Computed values

At the r²SCAN+rVV10 level, Gd2Os (No. 139) shows a bulk modulus of 60 GPa.
At the r²SCAN+rVV10 level, LiGaAlSbO6 (No. 33) shows a net magnetic moment of 0.00 μB/atom.
According to r²SCAN, Ti2RuSi (No. 225) has a volume of 14.6 Å³/atom.
According to r²SCAN, ScAg3Hg2 (C2/m) has a density of 11.09 g/cm³, an energy above competing phases of 47 meV/atom, a cohesive energy of 2.40 eV/atom and a states at Fermi level of 0.31 per eV per atom.
At the r²SCAN+rVV10 level, Nb3Se8Br4 (No. 10) shows a density of 5.13 g/cm³, an energy above competing phases of 27 meV/atom and a cohesive energy of 3.98 eV/atom.
At the r²SCAN level, Sr3InN3 (No. 176) shows a bulk modulus of 68 GPa.
According to r²SCAN, dysprosium oxyfluoride (DyOF) (No. 216) (remark: 4f moments left out) has a net magnetic moment of 0.00 μB/atom.
According to r²SCAN (on a learned potential's structures, which DFT didn't relax again where its forces were small, with any size correction from that potential's own relaxations), CoHf(BO3)2 (No. 148) (ion: Cu, by: interstitial, directions: 1) has a migration barrier for interstitial Cu along the easiest path of 0.82 eV.
At the r²SCAN level, Cu2Mg10Zn13Te24 (No. 6) shows an electronic permittivity by r2SCAN of 6.81.
At the r²SCAN+U+rVV10 level, Co6O7 (No. 12) shows a shear modulus of 47 GPa and a Young's modulus of 127 GPa.
At the r²SCAN level, Tl2In3Re5O20 (No. 15) shows a density of 6.22 g/cm³, an energy above competing phases of 116 meV/atom and a cohesive energy of 5.14 eV/atom.
At the r²SCAN level, NbGa2 (No. 70) shows a formation energy of -0.17 eV/atom.
According to r²SCAN, Ga2(NH2)F5 (C2) has a formation energy of -2.10 eV/atom.
At the r²SCAN+rVV10 level, Li2SrS2 (No. 164) shows a bulk modulus of 47 GPa.
At the HSE level, Ca4La3CoMn7O24 (R3) shows a largest atomic moment of 2.54 μB, a magnetisation of 0.08 T and a lead of parallel spins over the best other order of -43 meV per magnetic atom.
At the GGA-PBEsol level, pyrochlore bismuth ruthenate shows a formation energy of -1.19 eV/atom.
At the r²SCAN+U+rVV10 level, WMo2O8 (No. 12) shows a calculated band gap of 0.21 eV.
According to r²SCAN, NiGaSi (No. 129) has a bulk modulus of 147 GPa.
According to HSE, Y2GaRhW2O12 (No. 4) has a calculated least direct gap of 2.82 eV.
According to r²SCAN+rVV10, the (101) surface of Zr2S (Pnma) has a work function of 3.50 eV.
At the r²SCAN level, the (215) face of W4Mo (No. 139) shows a surface energy of 3.59 J/m2.
According to r²SCAN+rVV10, CuBeGaSeS2 (No. 9) has a net magnetic moment of 0.00 μB/atom.
According to r²SCAN, Y2TcO5 (No. 87) has a density of 5.70 g/cm³, an energy above competing phases of 89 meV/atom and a cohesive energy of 6.60 eV/atom.
At the r²SCAN+rVV10 level, ZnSe (Pm-3n) shows a bulk modulus of 52 GPa. In the lab, ZnSe (zincblende, F-43m) shows a bulk modulus of 62.4 GPa.
At the r²SCAN+U level, FeWO4 (P-1) shows an overpotential of oxygen evolution of 1.20 V, a free energy of the step from OH to O of 2.43 eV and a free energy of adsorbed OH of 0.75 eV.
At the r²SCAN level, Na4Pt7Ga6 (No. 229) shows a density of 10.91 g/cm³, an energy above competing phases of 60 meV/atom, a cohesive energy of 4.17 eV/atom and a states at Fermi level of 0.19 per eV per atom.
At the r²SCAN level, the (102) face of La7Sc8ThO24 (No. 2) shows a surface energy of 1.18 J/m2.
According to r²SCAN, the (20-25) surface of Lu2CuAl3 (R-3m) has a work function of 3.57 eV.
According to r²SCAN+rVV10, Ge3I4Br2 (P-3m1) has a density of 4.87 g/cm³, an energy above competing phases of 12 meV/atom and a cohesive energy of 2.71 eV/atom.
According to r²SCAN+U, Ba4CuTi3O12 (No. 12) has a density of 5.91 g/cm³ and an energy above competing phases of 30 meV/atom.
At the r²SCAN+rVV10 level, NaGaS2 (C2) shows a formation energy of -1.14 eV/atom.
At the r²SCAN level, ThTaN3 (No. 167) shows a formation energy of -1.68 eV/atom.